amorphous C-B-Si (28 at.% B and 19 at.% Si, balance C, mass density 2.455 g cm⁻³) | r²SCAN+rVV10 (remark: a learned potential made the glass) | E-modulus 259.310 GPa | mean bond length 1.724 Å | per-atom formation energy 0.333 eV/atom | hydrostatic stress (compression positive) -5.461 GPa
amorphous silicon-carbon-nitrogen-hydrogen (34 at.% Si, 20 at.% C, 28 at.% N and 18 at.% H, mass density 2.262 g cm⁻³) | r²SCAN+rVV10 (remark: a learned potential made the glass) | E-modulus 150.424 GPa | mean bond length 1.811 Å | per-atom formation energy -0.403 eV/atom | hydrostatic stress (compression positive) -4.955 GPa